DFT results

PtGe/BeTe(001) interface by r²SCAN with HSE06 band edges (remark: this method failed a lab check: a barrier's change between two contacts on one III–V crystal; this method failed a lab check: a barrier's change between two nitrides or other such compounds on Si or Ge) => electron barrier 1.75 eV, hole barrier 0.66 eV
ThO₂(110) with a Sb(0001) overlayer by r²SCAN+rVV10 with HSE06 band edges => electron barrier 4.78 eV
Ni3Sb on 4H-SiC(000-1) by r²SCAN with HSE06 band edges (remark: this method failed its lab check) => electron barrier 1.34 eV, hole barrier 1.80 eV
LiAlO₂(100) with a Fe(110) overlayer by r²SCAN+rVV10 with HSE06 band edges => electron barrier 2.44 eV
BaWO₄(001) with a Ni(001) overlayer by r²SCAN+rVV10 with HSE06 band edges => electron barrier 2.02 eV
P63/mmc Zr(0001) on R-3m RbPrSe2(0001) by r²SCAN+rVV10 with HSE06 band edges (remark: this method failed a lab check: a barrier's change between two metals on one substrate; 4f levels left out) => electron barrier 2.42 eV, hole barrier 0.09 eV
ZrAl₃(101)/Y₃Al₅O₁₂(110) contact by r²SCAN+rVV10 with HSE06 band edges (remark: this method failed a lab check: a barrier's change between two metals on one substrate) => electron barrier 1.54 eV, hole barrier 4.71 eV
VPt3 on InP(110) by r²SCAN with HSE06 band edges (remark: this method failed its lab check) => electron barrier 0.35 eV, hole barrier 0.99 eV
IrO₂(100)/Gd₂O₃(110) contact by r²SCAN+rVV10 with HSE06 band edges (remark: this method failed a lab check: a barrier's change between two metals on one substrate; 4f levels left out) => electron barrier 3.24 eV, hole barrier 2.15 eV
Ag(001) on Ga2O3(100) (β-gallia structure) by r²SCAN+rVV10 with HSE06 band edges => electron barrier 0.52 eV
CrB(010)/Sr₃Sn₂O₇(100) contact by r²SCAN+rVV10 with HSE06 band edges (remark: this method failed a lab check: a barrier's change between two metals on one substrate) => electron barrier 0.29 eV, hole barrier 3.84 eV
Tm/AlP(110) interface by r²SCAN with HSE06 band edges (remark: this method failed a lab check: a barrier's change between two contacts on one III–V crystal; this method failed a lab check: a barrier's change between two nitrides or other such compounds on Si or Ge; 4f levels left out) => electron barrier 0.34 eV, hole barrier 1.91 eV
Zr₂Si/Si(100) interface, with segregated Li by r²SCAN with HSE06 band edges (remark: this method failed its lab check) => electron barrier 0.34 eV, hole barrier 0.78 eV
baddeleyite-structured ZrO₂(−111) with a Cu(111) overlayer by r²SCAN+rVV10 with HSE06 band edges => electron barrier 1.63 eV; vs expt.: Cu on ZrO2: Schottky barrier for electrons 3.25 eV (ALD film on (100) Si, internal photoemission)
TiN/Cd₂SeTe(001) interface by r²SCAN with HSE06 band edges (remark: this method failed a lab check: a barrier's change between two contacts on one III–V crystal; this method failed a lab check: a barrier's change between two nitrides or other such compounds on Si or Ge) => electron barrier 0.14 eV, hole barrier 0.96 eV
tetragonal zirconia-structured HfO₂(101) with a CuPd(110) overlayer by r²SCAN+rVV10 with HSE06 band edges => electron barrier 2.66 eV